First-principles data

Task: estimate the r2SCAN result for Cu2CeSi2 [I4/mmm].
Answer: total magnetic moment per atom 0.00 μ_B/atom

Q: What does r2SCAN give for Ga2ZnCo3 [P6/mmm] (remark: the magnetic order is undecided)?
A: The total magnetic moment per atom is 0.00 μ_B/atom.

Q: What does rev-vdW-DF2 give for 2H-MoSe2 [P63/mmc]?
A: The total magnetic moment per atom is 0.00 μ_B/atom.

Task: estimate the r2SCAN result for Pd3LaS4 [Pm-3n].
Answer: total magnetic moment per atom 0.00 μ_B/atom